Compound	Symmetry	Case	Functional	Remark	Result	experimental value
PtSn4	Ccce	-	WC	-	density of states within about 0.2 eV of the Fermi energy 0.330 states/eV per atom	-
MgCu2-type Pt2Sr	-	-	GGA-PBE	-	a 7.879 Å	a = 7.777 Å (C15 Cu2Mg type)
Zr3SiGe2N8	C2	-	GGA-PBEsol	-	directional harmonic mean hole mass ⟨1/m_h*⟩⁻¹ 0.823 mₑ	-
Al5Mo	P6_322	-	GGA-PBE	-	density of states within about 0.4 eV of the Fermi energy 0.198 states/eV per atom	-
BeBr2 (beryllium bromide)	P3_121	point defect Al_Be, site fraction 1/9	MACE-MPA-0+D3(BJ) (machine-learned potential)	-	substitution energy 0.38 eV	-
CGeSi2	P-4m2	-	r²SCAN	doubtful: it includes the strain energy of another functional's geometry	energy of mixing ΔE_mix (reference states: SiC and SiGe, both in space group F-43m) 455.5 meV atom⁻¹	-
rocksalt yttrium arsenide	Fm-3m	(001) face, 11.7 Å thick film	GGA-PBE	-	work function Φ 3.96 eV	-
In3Al2P3As2	Cm	neutral Al-on-In antisite (site 1 of 3), 30-atom cell, from the pure elements	GGA-PBEsol	-	E_f -0.66 eV	-
AsSbSc2Se4Te2	Pm	-	PBE+D3(BJ)	-	directional harmonic mean hole mass ⟨1/m_h*⟩⁻¹ 0.191 mₑ; energy of mixing ΔE_mix (reference states: ScSbSe2Te and ScAsSe2Te, both in space group R3m) 1.325 meV atom⁻¹	-
Al5PAs3Sb	R3m	-	PET-MAD-S 1.6+D3(BJ) (machine-learned potential)	-	elastic stiffness constant C44 34.06 GPa; VRH Poisson's ratio 0.266; estimated Vickers hardness (empirical correlation) 5.671 GPa; longitudinal wave speed c_L in a polycrystal 5.676 km s⁻¹; transverse elastic wave velocity in the polycrystal 3.207 km s⁻¹; θ_D^el 371.8 K	-
ordered Si0.5Ge0.5O2	Cmmm	(100) face, 9.2 Å thick film	revPBE	-	electron affinity χ 5.34 eV	-
Ca2MnO8Ti2	C2/m	-	r²SCAN	-	total magnetic moment per atom 0.23 Bohr magnetons per atom	-
Co2Cu2Ni3	R3m	-	PET-OMat-S (machine-learned potential)	-	ΔH_f 0.03 eV atom⁻¹	-
YSc5N6	P2/m	-	GGA-PBEsol	-	mean bond length at the Sc site for 6-fold coordination 2.256 Å	-
Co2S4Zn	I4_1/amd	-	GGA-PBE	-	computed largest eigenvalue gap in the neighborhood of the Fermi level 0.562 eV; computed highest occupied to lowest unoccupied eigenvalue gap 0.562 eV	-
SnSi2C3	Cmc21	-	HSE	-	computed band-gap energy 3.41 eV	-
NbN (niobium nitride)	-	(11-20)-oriented film, ca. 9 Å thick, outermost niobium exchanged for zirconium	DFT-LDA	-	density of states within about 0.2 eV of the Fermi energy 0.550 states/eV per atom	-
ordered AlP0.5As0.5	R3m	biaxially strained by +0.5% in the (0001) plane ({111} in cubic notation)	PBE+D3	-	computed largest eigenvalue gap in the neighborhood of the Fermi level 1.400 eV; computed highest occupied to lowest unoccupied eigenvalue gap 1.400 eV	-
ordered Sn0.5Ge0.5O2	I-4m2	point defect In_Sn, site fraction 1/5	revTPSS	-	total spin moment m_s of the cell 1 μ_B; highest spin moment of any atom 0.141 μ_B	-
alpha-iron	-	(110) face, 5.9 Å thick film	GGA-PBEsol	-	specific surface energy 2.94 J/m²	Fe (Im-3m): mean surface energy = 1.95 J/m² (in ultra high vacuum or helium)
Al3As2Ga3PSb3	P31m	-	PBE+D3(BJ)	-	cell volume per atom 25.2 Å^3/atom	-
ordered Zn0.75Cd0.25Cl2	R-3m	-	DFT-LDA	-	Hill-averaged shear modulus G_H 14.37 GPa; modulus of elasticity (Hill average) 37.27 GPa; elastic stiffness constant C11 83.46 GPa; elastic stiffness constant C12 29.52 GPa; elastic stiffness constant C13 13.71 GPa	-
Li	Im-3m	(110) surface, 7.3 Å film	PET-MAD-S 1.6 (machine-learned potential)	-	specific surface energy 0.49 J/m²	-
rocksalt rubidium bromide	Fm-3m	(110) face, 7.4 Å thick film	PBE0@PBE	-	electron affinity χ 1.20 eV	-